DFT results

CrCoF6 [R-3, No. 148] by TM (remark: doubtful: it includes the strain energy of another functional's geometry) -> formation energy -2.35 eV/atom
BaFeSbO6 [P312] by SevenNet-0 (machine-learned potential) -> shear modulus (Hill average) 21.14 GPa, Young's modulus (Hill average) 57.36 GPa, elastic constant C11 122.9 GPa, elastic constant C12 77.15 GPa, elastic constant C13 46.13 GPa, elastic constant C33 66.84 GPa